Simulation summary

Q: What does r2SCAN, with independent particles give for DyHf4Hg5 (space group Cmmm)?
A: The film k at 193 nm is 1.81, the film refractive index at 193 nm is 1.27 and the film thickness required to reach an optical density of 3 at 193 nm is 61 nm.

Task: estimate the revTPSS result for ScZr4Pd5Pt10 (space group P4/m).
Answer: net magnetic moment μ 0.0 μ_B/atom